First-principles data

formula & case & theory & remark & result \\
\hline
a-Al$_{2}$O$_{3}$ (7.2 OH/nm²) & surface O atom (bonded to H and Al, and to W of the adsorbate; 0.6 Å below the adsorbate-free surface's top heavy atom) beside reacted W(NtBu)2(NMe2)2 (turned into C12H31N4W (with H from the slab, on O)), areal coverage of 0.45 per square nanometer & r2SCAN+rVV10 & one small patch, and a learned potential made the glass; the surface is metastable, as it has a lower form; other products may be lower & O-H bond distance 0.96 Å; O-Al bond distance 1.90 Å; distance from surface O to the bonded W atom of the adsorbate 2.15 Å \\
(0001) face of low quartz (α-SiO$_{2}$), terminated by geminal silanols at 9.7 per nm² & surface O atom (bonded to H, and to O of the adsorbate; accepting an H bond from O, donating an H bond to O; 0.1 Å above the adsorbate-free surface's top heavy atom) beside reacted atomic O (turned into HO2 (with OH from the slab, on Si)), areal coverage of 0.70 per square nanometer & r2SCAN+rVV10 & other products may be lower & O-H bond distance 0.99 Å; O–O bond length to the adsorbate 1.46 Å; r(H···O) as hydrogen-bond donor 1.75 Å; H-bond distance as acceptor, measured to the H on the donor O 1.70 Å \\
OH-terminated m-HfO$_{2}$(-111) (terminal OH: 2.3 nm⁻², bridging OH: 2.3 nm⁻²) & surface O atom (bonded to H and Hf, and to Hf of the adsorbate; level with the adsorbate-free surface's top heavy atom) beside intact adsorbed Hf(NMe2)4, areal coverage of 0.76 per square nanometer & r2SCAN+rVV10 & at best metastable, as a reacted form is lower & O-H bond distance 0.96 Å; O-Hf bond distance 2.13 Å; distance from surface O to the bonded Hf atom of the adsorbate 2.14 Å \\